{"formula": "amorphous InGaZnO4 of low density (4.75 g/cm³)", "case": "O atom (bonded to 1 In, 1 Ga and 2 Zn at 1.89 to 2.13 Å), defect-free, quenched sample 1", "xc": "LAK on r²SCAN geometries", "remark": "such values missed their lab check; a learned potential made the glass", "quadrupole coupling C_Q of ¹⁷O [MHz]": 3.07}